wurtzite beryllium oxide [No. 186], $\mathrm{B_{Be}}$-$\mathrm{Li_{Be}}$ associate, most stable geometry for each charge state by HSE06 (remark: not checked against measurements) -> (+1/0) charge transition level above the VBM at -1.5% hydrostatic volume change 0.294 eV, (+1/0) charge transition level above the VBM at +1.5% hydrostatic volume change 0.340 eV, ε(+1/0) − E$_{VBM}$ at -2% biaxial (001) strain 0.290 eV, ε(+1/0) − E$_{VBM}$ at +2% biaxial (001) strain 0.265 eV, (+1/0) charge transition level above the VBM at -1% strain under uniaxial stress along [100], most favorable defect orientation 0.337 eV, (+1/0) charge transition level above the VBM at +1% strain under uniaxial stress along [100], most favorable defect orientation 0.306 eV
monoclinic hafnium oxide [No. 14], $\mathrm{Sc_{Hf}}$-$\mathrm{Si_{Hf}}$ associate, most stable geometry for each charge state by HSE06 (remark: the supercell may bias an open shell's anisotropy; not checked against measurements) -> (-1/-2) charge transition level above the VBM at -1.5% hydrostatic volume change 4.933 eV, (-1/-2) charge transition level above the VBM at +1.5% hydrostatic volume change 4.764 eV, ε(-1/-2) − E$_{VBM}$ at -2% biaxial (001) strain 5.157 eV, ε(-1/-2) − E$_{VBM}$ at +2% biaxial (001) strain 4.637 eV, thermodynamic transition level ε(-1/-2) relative to the valence band maximum, uniaxial stress along [100] giving -1% strain 4.875 eV, thermodynamic transition level ε(-1/-2) relative to the valence band maximum, uniaxial stress along [100] giving +1% strain 4.808 eV
monoclinic zirconia, $\mathrm{Ge_{Zr}}$-$\mathrm{Si_{Zr}}$ associate, most stable geometry for each charge state by HSE06 (remark: its two charges lie on unlike sites or axes; not checked against measurements) -> (0/-2) charge transition level above the VBM at -1.5% hydrostatic volume change 3.919 eV, (0/-2) charge transition level above the VBM at +1.5% hydrostatic volume change 3.614 eV, ε(0/-2) − E$_{VBM}$ at -2% biaxial (001) strain 4.104 eV, ε(0/-2) − E$_{VBM}$ at +2% biaxial (001) strain 3.488 eV, thermodynamic transition level ε(0/-2) relative to the valence band maximum, uniaxial stress along [100] giving -1% strain 3.818 eV, thermodynamic transition level ε(0/-2) relative to the valence band maximum, uniaxial stress along [100] giving +1% strain 3.696 eV
4H-silicon carbide, $\mathrm{As_{Si}}$-$\mathrm{Cl_{C}}$ associate, most stable geometry for each charge state by HSE06 (remark: not checked against measurements) -> (+1/0) charge transition level above the VBM at -1.5% hydrostatic volume change 2.491 eV, (+1/0) charge transition level above the VBM at +1.5% hydrostatic volume change 2.453 eV, ε(+1/0) − E$_{VBM}$ at -2% biaxial (001) strain 2.448 eV, ε(+1/0) − E$_{VBM}$ at +2% biaxial (001) strain 2.299 eV, (+1/0) charge transition level above the VBM at -1% strain under uniaxial stress along [100], most favorable defect orientation 2.400 eV, (+1/0) charge transition level above the VBM at +1% strain under uniaxial stress along [100], most favorable defect orientation 2.411 eV
carbon [No. 227], $\mathrm{Mg_{C}}$-$\mathrm{O_{C}}$ associate, most stable geometry for each charge state by HSE06 -> (-1/-2) charge transition level above the VBM at -1.5% hydrostatic volume change 3.966 eV, (-1/-2) charge transition level above the VBM at +1.5% hydrostatic volume change 3.952 eV, ε(-1/-2) − E$_{VBM}$ at -2% (001) biaxial strain, lowest-energy orientation 3.635 eV, ε(-1/-2) − E$_{VBM}$ at +2% (001) biaxial strain, lowest-energy orientation 3.599 eV, (-1/-2) charge transition level above the VBM at -1% strain under uniaxial stress along [110], most favorable defect orientation 3.841 eV, (-1/-2) charge transition level above the VBM at +1% strain under uniaxial stress along [110], most favorable defect orientation 3.857 eV
θ-alumina [No. 12], $\mathrm{F_{O}}$-$\mathrm{F_{O}}$ associate, most stable geometry for each charge state by HSE06 (remark: the supercell may bias an open shell's anisotropy; not checked against measurements) -> (0/-1) charge transition level above the VBM at -1.5% hydrostatic volume change 6.233 eV, (0/-1) charge transition level above the VBM at +1.5% hydrostatic volume change 6.121 eV, ε(0/-1) − E$_{VBM}$ at -2% biaxial (001) strain 6.061 eV, ε(0/-1) − E$_{VBM}$ at +2% biaxial (001) strain 6.290 eV, thermodynamic transition level ε(0/-1) relative to the valence band maximum, uniaxial stress along [100] giving -1% strain 6.184 eV, thermodynamic transition level ε(0/-1) relative to the valence band maximum, uniaxial stress along [100] giving +1% strain 6.164 eV
wurtzite aluminum nitride, $\mathrm{Ti_{Al}}$-$\mathrm{Zr_{Al}}$ associate, most stable geometry for each charge state by HSE06 (remark: not checked against measurements) -> (+1/0) charge transition level above the VBM at -1.5% hydrostatic volume change 4.080 eV, (+1/0) charge transition level above the VBM at +1.5% hydrostatic volume change 4.067 eV, ε(+1/0) − E$_{VBM}$ at -2% biaxial (001) strain 4.358 eV, ε(+1/0) − E$_{VBM}$ at +2% biaxial (001) strain 3.799 eV, (+1/0) charge transition level above the VBM at -1% strain under uniaxial stress along [100], most favorable defect orientation 4.132 eV, (+1/0) charge transition level above the VBM at +1% strain under uniaxial stress along [100], most favorable defect orientation 4.032 eV
zinc blende gallium phosphide, $\mathrm{As_{Ga}}$ center, most stable geometry for each charge state by HSE06 (remark: not checked against measurements) -> (+1/0) charge transition level above the VBM at -1.5% hydrostatic volume change 1.178 eV, (+1/0) charge transition level above the VBM at +1.5% hydrostatic volume change 1.131 eV, ε(+1/0) − E$_{VBM}$ at -2% biaxial (001) strain 1.097 eV, ε(+1/0) − E$_{VBM}$ at +2% biaxial (001) strain 0.973 eV, thermodynamic transition level ε(+1/0) relative to the valence band maximum, uniaxial stress along [110] giving -1% strain 1.096 eV, thermodynamic transition level ε(+1/0) relative to the valence band maximum, uniaxial stress along [110] giving +1% strain 1.103 eV